Computed values

| compound | space group | case | method | remark | result |
|---|---|---|---|---|---|
| Ca15GeSe6S10 | Im-3m | - | r2SCAN+rVV10 | - | K0 60 GPa |
| Rb2Bi2Si3O12 | P2_13, #198 | - | r²SCAN | - | calculated electronic band gap 1.80 eV |
| copper(II) aluminate (CuAl2O4) | Imma, #74 | (001)-oriented surface | r2SCAN+U | - | surface energy 1.28 J/m2 |
| NaTa12Nb4W5Se2 | P4/mmm, #123 | - | r²SCAN | - | net magnetic moment μ 0.00 μB per atom |
| Sc5Ti4N7 | R-3m | dilute O solute | r²SCAN | - | solution energy of O on the N site -7.07 eV; ΔH_sol(O on N site) at saturation -0.06 eV; ΔV per O-for-N substitution -1.3 Å³ |
| η2-CuAl | C2/m | (31-3) surface | r²SCAN | - | WF 4.66 eV |
| ZrMnAl | Imma, #74 | - | r²SCAN | - | mass density 5.51 g/cm³; ΔE vs. competing phases 26 meV per atom; cohesion energy 4.59 eV atom⁻¹; Fermi-level density of states 0.68 per eV per atom |
| Rb3YF6 | Ia-3, #206 | - | r2SCAN+rVV10 | - | mass density 3.47 g/cm³; ΔE vs. competing phases 60 meV per atom; cohesion energy 4.77 eV atom⁻¹ |
| delta-WN | P-6m2 | (10-12) surface | r²SCAN | - | surface energy 1.31 J/m2 |
| BaCu3Ni4(P2O7)4 | P2, #3 | - | r2SCAN+U | - | maximum local moment m_max 1.75 Bohr magnetons; μ0M 0.00 T; magnetic energy difference ΔE = E_other − EFM (lowest-energy other order) -6.7 meV per magnetic atom |
| Pb2Bi2O4Se | I4/mmm, #139 | - | r2SCAN+rVV10 | - | mass density 9.45 g/cm³; ΔE vs. competing phases 4 meV per atom; cohesion energy 4.00 eV atom⁻¹ |
| Ba13B66 | P4/mmm, #123 | - | r2SCAN+rVV10 | - | mass density 4.34 g/cm³; ΔE vs. competing phases 15 meV per atom; cohesion energy 6.12 eV atom⁻¹; Fermi-level density of states 0.03 per eV per atom |
| Rb3NbO4 | P2_13, #198 | (221)-oriented surface | r²SCAN | perhaps lowered by a distortion | surface energy 0.30 J/m2 |
| LaAgTeS | R-3m, #166 | - | HSE | - | calculated lowest direct bandgap 2.55 eV |
| BaSmAlO4 | P2_12_12_1, #19 | - | r²SCAN | - | ΔEf -3.41 eV atom⁻¹ |
| La2BiN | P4/nmm, #129 | - | r2SCAN+rVV10 | - | mass density 7.57 g/cm³; ΔE vs. competing phases -47 meV per atom; cohesion energy 5.47 eV atom⁻¹; Fermi-level density of states 0.06 per eV per atom |
| Th3Au4Sn4 | I-42m | - | HSE | - | calculated electronic band gap 0.34 eV |
| SnGeCl2F4 | Cm | - | optB86b-vdW | - | net magnetic moment μ 0.00 μB per atom |
| AlTi3O6 | R-3, #148 | - | r²SCAN | - | V/N 10.3 Å3/atom |
| TmAg3Cl6 | R-3, #148 | - | HSE | 4f levels left out | calculated lowest direct bandgap 4.20 eV; calculated band gap in the presence of spin-orbit coupling 4.07 eV |
| CaInGaO4 | P4_122, #91 | - | HSE | - | calculated lowest direct bandgap 3.78 eV |
| BiAlSn6O16 | C2/m | - | r²SCAN | - | K0 195 GPa |
| Zn2Sn2As3N | C2 | - | HSE | - | calculated lowest direct bandgap 0.28 eV; calculated band gap in the presence of spin-orbit coupling 0.25 eV |
| La2IrBr2 | P-3m1, #164 | - | r²SCAN | - | ΔEf -1.61 eV atom⁻¹ |